DFT results

- Ti4CrCN4 (C2/m, No. 12): HSE (remark: not the ground state) degree of spin polarisation around E_F -3.80 %, largest local spin magnetic moment μ_spin 2.518 μ_B